DFT results

formula & symmetry & functional & result \\
\hline
AlZn$_2$V & P4/mmm & r2SCAN & density 6.24 g/cm³; energy above competing phases -16 meV/atom; cohesive energy 3.00 eV/atom; states at Fermi level 0.26 per eV per atom \\
LaHS & P6$_3$/mmc & r2SCAN & density 5.24 g/cm³; energy above competing phases -99 meV/atom; cohesive energy 4.92 eV/atom \\